Calculated properties

DD-PBE0 on HSE06 geometries predicts that an indium dopant on a tin site neighboring a hydrogen interstitial defect in rutile SnO2 (charge +1, spin 1/2, about C1 symmetry, nucleus: Sn with 6 O at 2.00 to 2.17 Å, 2.17 Å from the atom with the most spin) (remark: the isotropic part lacks core polarization) has an isotropic ¹¹⁹Sn hyperfine coupling a of 110 MHz and an axial ¹¹⁹Sn hyperfine coupling b (A∥ = a + 2b) of 4.51 MHz.

PBEsol on HSE06 geometries gives tin at a substitutional site neighboring tellurium at a substitutional site in Si (charge +1, spin 1/2, about C3v symmetry, nucleus: Sn with 3 Si at 2.51 to 2.52 Å and 1 Te at 2.83 Å, part of the defect, 4.35 Å from the atom with the most spin) (remark: probably depends on the cell's size; the isotropic part lacks core polarization) an isotropic ¹¹⁹Sn hyperfine coupling a of -9.66 MHz and an axial ¹¹⁹Sn hyperfine coupling b (A∥ = a + 2b) of -30.8 MHz.